| Crystal | Symmetry | Case | Functional | Remark | Result |
|---|---|---|---|---|---|
| hexagonal WC (tungsten monocarbide) | P-6m2 | suspended (11-20)-oriented film, 0.73 nm in thickness,, 5-layer slab | PBEsol on rescaled r2SCAN geometries | functionals differ widely on its moments | maximum atomic magnetic moment 0.00 μ_B |
| amorphous MoO$_3$ with an OH density of 4.1 nm⁻², as a model of native Mo oxide | - | reaction O-H* + HfCl4 → O-HfCl3* + HCl at a full inhibitor layer of (dimethylamino)trimethylsilane (bound by SiMe3(NMe2) + H* → SiC3H9* + C2H7N; 2.7 per nm²), surface cell area 1.46 nm² | HSE06-D3(BJ)//r2SCAN+rVV10 | not checked against measurements; a surface atom is drawn up, over an unknown barrier; from a constrained structure, not a true saddle; one patch of a glass that a learned potential made; the products lie above the transition state | transition-state level, with the zero of energy at the separated reactants -0.52 eV; ΔE‡ shift of the TS level by the inhibitor (inhibited − uninhibited, best site on each) -0.01 eV |
| orthorhombic Li$_2$Tl | Cmcm | r²SCAN geometry, a < c < b setting | HSE06 hybrid DFT | - | Sharvin conductance per unit area through the (001) plane 0.606 ×10¹⁵ S/m²; Sharvin conductance per unit area through the (100) plane 0.487 ×10¹⁵ S/m²; Sharvin conductance per unit area through the (010) plane 0.396 ×10¹⁵ S/m²; Sharvin conductance per unit area through the (110) plane 0.488 ×10¹⁵ S/m²; Sharvin conductance per unit area through the (101) plane 0.547 ×10¹⁵ S/m²; Sharvin conductance per unit area through the (011) plane 0.583 ×10¹⁵ S/m² |
| low-density non-crystalline InGaZnO$_4$ (mass density 4.75 g/cm³) | - | In atom (with a share of the trapped electrons; neighbours O at 2.14, 2.16, 2.45 and 2.48 Å; nearest metal In at 2.97 Å; 2.95 Å from the defect) at interstitial H (charge -1; as a hydroxyl; nearest metals Zn at 2.5 Å, In at 2.8 Å, Ga at 2.9 Å, In at 2.9 Å and Ga at 3.5 Å) | LAK ΔSCF on r2SCAN geometries | not checked against measurements; a learned potential made the glass; it may ionize in a larger cell; metals trap two of the electrons, and in HSE06 such forms are almost never as stable as charge +1; includes a lasting rearrangement of the glass; without the cell's charged background, about 0.2 eV higher per unit of positive charge | In 3d XPS binding energy shift vs. the mean over In atoms in the defect-free film -0.63 eV |